First-principles data

L12 ScPt<sub>3</sub> [Pm-3m, cubic], crystal structure from r2SCAN / PBEsol / average Fermi velocity 4.87 ×10⁵ m/s
Lu<sub>2</sub>Pd<sub>2</sub>In [P4/mbm, tetragonal], crystal structure from r2SCAN / HSE06 / average Fermi velocity 6.31 ×10⁵ m/s